- trirutile-type nickel tantalate(001) surface, thickness t = 9.0 Å: HSE06 E<sub>vac</sub> − E<sub>VBM</sub> 8.28 eV
- ordered In<sub>0.25</sub>Ga<sub>0.75</sub>Se<sub>0.75</sub>S<sub>0.25</sub>, two-dimensional structure: HSE06 E<sub>vac</sub> − E<sub>VBM</sub> 6.41 eV
- ordered AlP<sub>0.5</sub>Sb<sub>0.5</sub>(11-20) surface (R3m), thickness t = 10.3 Å: r2SCAN+D3(BJ)-ATM+SOC E<sub>vac</sub> − E<sub>VBM</sub> 5.14 eV
- aluminum hafnium niobium oxide AlHfNbO<sub>6</sub> (P4<sub>2</sub>nm), (100) surface, thickness t = 4.7 Å: HISS+SOC E<sub>vac</sub> − E<sub>VBM</sub> 9.39 eV
- rubidium strontium tin selenide Rb<sub>2</sub>SrSn<sub>2</sub>Se<sub>4</sub> (C2/m), (010) surface, thickness t = 8.4 Å: HISS E<sub>vac</sub> − E<sub>VBM</sub> 4.55 eV
- Hg2ZnO3 (Cmc21), (100) surface, 15.8 Å film: r2SCAN+D3(BJ) E<sub>vac</sub> − E<sub>VBM</sub> 5.36 eV
- AlB<sub>5</sub>N<sub>6</sub>(100) surface (C2), thickness t = 7.9 Å: r2SCAN E<sub>vac</sub> − E<sub>VBM</sub> 7.04 eV
- Rb2MgHF3 (Immm), (100) surface, 4.0 Å film: HISS+SOC E<sub>vac</sub> − E<sub>VBM</sub> 5.54 eV
- magnesium telluride(010) surface (Pmmn), thickness t = 21.0 Å: BLYP E<sub>vac</sub> − E<sub>VBM</sub> 5.25 eV
- NaSO<sub>4</sub>(001) surface (P-1), thickness t = 5.8 Å: SOGGA E<sub>vac</sub> − E<sub>VBM</sub> 6.91 eV
- MgSbSe<sub>2</sub>I(010) surface (C2/m), thickness t = 8.1 Å: HSE06 E<sub>vac</sub> − E<sub>VBM</sub> 6.18 eV
- ordered GeSb<sub>2</sub>S<sub>0.5</sub>Te<sub>3.5</sub> (Pm), two-dimensional structure, 1L: HSE06 (remark: doubtful) E<sub>vac</sub> − E<sub>VBM</sub> 5.81 eV
- Rb2TeO2F4 (C2/m), (110) surface, 20.7 Å film: r2SCAN+D4 E<sub>vac</sub> − E<sub>VBM</sub> 5.94 eV
- Cs2NaCrF6 (Fm-3m), (110) surface, 12.2 Å film: LDA+U E<sub>vac</sub> − E<sub>VBM</sub> 5.71 eV
- intermetallic Li<sub>4</sub>BaBi<sub>2</sub>(11-20) surface (R-3m), thickness t = 12.1 Å: HSE06 E<sub>vac</sub> − E<sub>VBM</sub> 4.01 eV
- Pt4S2Se3Te3, sheet: HSE06+D3(BJ) (remark: doubtful) E<sub>vac</sub> − E<sub>VBM</sub> 4.52 eV
- HgCd<sub>2</sub>SSe<sub>2</sub>(100) surface (Cmc2<sub>1</sub>), thickness t = 12.8 Å: r2SCAN E<sub>vac</sub> − E<sub>VBM</sub> 5.90 eV
- orthorhombic PdS2 (Pbca), sheet, 2 layers: r2SCAN E<sub>vac</sub> − E<sub>VBM</sub> 5.32 eV
- HgTeSe<sub>2</sub> (C2/m), two-dimensional structure, 3 layers thick: MVS E<sub>vac</sub> − E<sub>VBM</sub> 5.34 eV
- CaHgO2 (P63/mmc), (11-20) surface, 3.6 Å film: HISS E<sub>vac</sub> − E<sub>VBM</sub> 7.00 eV
- Al<sub>2</sub>BAs<sub>3</sub>(010) surface (Imm2), thickness t = 11.4 Å: LDA E<sub>vac</sub> − E<sub>VBM</sub> 4.64 eV
- BaSn2Te3 (C2/c), (100) surface, 14.0 Å film: PBEsol E<sub>vac</sub> − E<sub>VBM</sub> 5.32 eV
- Al2CO (I-42d), (110) surface, 6.2 Å film: LDA E<sub>vac</sub> − E<sub>VBM</sub> 5.49 eV
- indium copper oxide InCu<sub>3</sub>O<sub>2</sub> (Cmce), (110) surface, thickness t = 4.6 Å: HSEsol E<sub>vac</sub> − E<sub>VBM</sub> 5.31 eV
- vanadium cadmium bromide V<sub>2</sub>CdBr<sub>6</sub>, Ti<sub>V</sub> in a sheet, substituted fraction x = 1/10: HSE06 E<sub>vac</sub> − E<sub>VBM</sub> 5.63 eV
- intermetallic TiMnPtAl(110) surface (F-43m), thickness t = 8.5 Å: HISS E<sub>vac</sub> − E<sub>VBM</sub> 4.95 eV
- HgAg<sub>2</sub>GeTe<sub>4</sub>(100) surface (I-42m), thickness t = 9.5 Å: HSE06 E<sub>vac</sub> − E<sub>VBM</sub> 5.67 eV
- Ba<sub>2</sub>CdAsBi(110) surface (Cmc2<sub>1</sub>), thickness t = 18.3 Å: LDA E<sub>vac</sub> − E<sub>VBM</sub> 2.33 eV
- Au<sub>2</sub>SrSiSe<sub>4</sub>(010) surface (I222), thickness t = 19.3 Å: HSE06 E<sub>vac</sub> − E<sub>VBM</sub> 5.82 eV
- zirconium tin selenide ZrSn<sub>3</sub>Se<sub>8</sub> (P2/m), two-dimensional structure, 1L: r2SCAN+D3(BJ)-ATM E<sub>vac</sub> − E<sub>VBM</sub> 6.38 eV
- magnesium zirconium nitride MgZrN<sub>2</sub> (I4<sub>1</sub>/amd), (101) surface, thickness t = 12.0 Å: HSE06 E<sub>vac</sub> − E<sub>VBM</sub> 4.83 eV
- GaZnAsS(11-20) surface (R3m), thickness t = 9.8 Å: r2SCAN E<sub>vac</sub> − E<sub>VBM</sub> 5.64 eV